Crystal, Space group, System, Theory, Remark, Result
diamond cubic Si, "Fd-3m, #227", "boron interstitial defect (B_{i}), N↑ − N↓ equivalent to 0 μB at q = +1 and 1 μB at q = 0", r2SCAN, "one charge is never the lowest (negative U); such barriers missed their lab check, and real ones can be far lower", "height of the crossing point above the initial-state minimum in the configuration coordinate diagram, hole capture at q = 0 0.00 eV"
SiH2I adsorbed on Si-terminated PtSi(011) (axes b < a < c) precovered with 6.3 Cl per nm², -, surface cell area 1.58 nm², rev-vdW-DF2, -, "shortest Si-Pt distance (adsorbate Si, surface Pt) 2.42 Å; longest intra-adsorbate Si-H bond length 1.49 Å; Si–I bond length in the adsorbate 2.49 Å"
isolated Co⁰–Kr⁰ atom pair, -, "lowest-energy state found, with respect to the isolated atoms", scalar-relativistic Hartree-Fock, not checked against measurements, interaction energy ΔE_int at 1.2 Å 50.00 eV; interaction energy ΔE_int at 1.3 Å 34.42 eV; interaction energy ΔE_int at 1.4 Å 24.34 eV; interaction energy ΔE_int at 1.5 Å 17.16 eV; interaction energy ΔE_int at 1.6 Å 12.26 eV; interaction energy ΔE_int at 1.8 Å 6.799 eV
gas-phase reaction Sn(NMe2)3(OH) → Sn(NMe2)2(OH) + NMe2, -, -, a collision-limit estimate on r2SCAN-D4//PBE0-D3(BJ), not checked against measurements, log10 of the upper limit to the high-pressure-limit rate constant (s⁻¹) at 200 °C 0.2; log10 of the upper limit to the high-pressure-limit rate constant (s⁻¹) at 300 °C 3.7; log10 of the upper limit to the high-pressure-limit rate constant (s⁻¹) at 400 °C 6.1
a free-standing (110) film of 8 cation layers cut from polar orthorhombic (Pca21) ZrO2, -, "polar axis c, with 1 NH3 taken up on each face per 37 Å² cell", one-shot HSE06 on r2SCAN+rVV10 orbitals and geometries, not checked against measurements, "specific surface energy (mean of both faces, relative to the crystal and free NH3 at 0 K) 0.96 J m-2; energy with respect to the bulk monoclinic (P21/c) phase and isolated NH3 at 0 K 340.2 meV per cation; bulk energy difference ΔE, parent phase minus monoclinic (P21/c) phase 62.4 meV per cation; integral adsorption energy per NH3, starting from the uncovered film (negative for exothermic uptake) -1.330 eV"
monoclinic HfO2, "P2_1/c, #14", "lithium interstitial defect (Li_{i}), N↑ − N↓ equivalent to 1 μB at q = 0 and 0 μB at q = -1", HISS, one charge is never the lowest (negative U); the host also self-traps holes; such values missed their lab check, luminescence band width at 0 K for capture of a hole by the defect with charge -1 0.50 eV
reaction Mo((CH3)3CN)2(N(CH3)2)N* → Mo((CH3)3CN)2(N(CH3)2)* + N* on Mo/N-terminated β-Mo2N(001), -, -, harmonic transition-state theory on optB88-vdW//rev-vdW-DF2, the same calculation in rev-vdW-DF2 missed its lab check on barriers; the program warned about an electronic state, "log10 k_fwd (s⁻¹) at 200 °C 2.8; log10 k_fwd (s⁻¹) at 300 °C 4.6; log10 k_fwd (s⁻¹) at 400 °C 5.9; common logarithm of the rate constant of the back reaction in s⁻¹ per site, at 300 °C and unit coverages 3.3"
*NHNH → *NHN + *H over W(110), -, -, r2SCAN+rVV10//rev-vdW-DF2, the same calculation in rev-vdW-DF2 missed its lab check, barrier height from the adsorbed reactant to the transition state 1.20 eV; E_TS relative to the gas-phase reactant -3.05 eV
c-In2O3, -, "fluorine dopant on an oxygen site (FO), at the chemical-potential limit giving the lowest formation energy, Δμ(F) = -3.83 eV, Δμ(O) = -3.07 eV (elemental references)", r2SCAN with HSE06 band edges + a hydrogenic model with r2SCAN's band mass, not checked against measurements, ΔE_f(q = 0) with the Fermi energy at the VBM -0.31 eV
gas-phase dissociation WCl5(SMe) → WCl5 + SMe, -, -, r2SCAN-D4//ωB97X-D3(BJ), not checked against measurements, BDE at 0 K 1.62 eV
"amorphous Si3N4 film surface with NH2 and NH site densities of 4.3 and 4.3 nm⁻², respectively", -, "full inhibitor layer of benzenethiol (bound by PhSH + NH2* → C6H5S* + NH3), surface cell area 1.16 nm², 3.4 molecules nm⁻²", ωB97M-V//r2SCAN+rVV10, r2SCAN+rVV10 missed its lab check on layers' densities and losses; one patch of a glass that a learned potential made; the slab has a lower form; this layer may not form, "mean reaction energy, ΔE_rxn, per molecule -0.33 eV; re-adsorption reaction energy of the least strongly bound molecule -0.10 eV"
gas-phase dissociation InHMe2⁺ → InHMe⁺ + CH3, -, -, ωB97M-V//ωB97X-D3(BJ), not checked against measurements, D(0 K) 0.59 eV
the gas-phase dissociative ionization e⁻ + IrHCl2 → IrCl2 + H⁺ + 2 e⁻, -, -, r2SCAN-D4//ωB97X-D3(BJ), not checked against measurements, thermochemical onset at 0 K 16.44 eV
4-formula-unit SrTiO3 perovskite supercell with 1 La substituted for Sr and 1 Al for Ti, -, "configuration: lowest energy found, film orientation: (001), biaxial strain: -2%, space group: P2, axes: pseudocubic with a ≤ b", PBEsol, the same calculation in PBEsol on the r2SCAN+rVV10 structure missed its lab check; for one orientation of the dopants, optical dielectric constant ε_opt (E ∥ a) 5.66; ε_∞ along b 5.79; clamped-ion dielectric constant in the c direction 5.66
3C polytype of SiC (F-43m) with aluminum substituting for 3.7% of the silicon at a dopant density of 1.8×10²¹ cm⁻³, -, "periodically repeated neutral dopants, lattice constants fixed at the undoped r2SCAN values, no SOC", TASK on r2SCAN geometries, the same calculation in HSE06 missed its lab check, optical mass m_opt of the pristine host in the rigid-band approximation (RBA) at equivalent hole doping 0.679 m_0; rigid-band unscreened plasma energy of the pristine host at equal hole density 1.91 eV
gas-phase dissociation GaH(OtBu) → GaH + OtBu, -, -, ωB97M-V//ωB97X-D3(BJ), not checked against measurements, BDE at 0 K 2.33 eV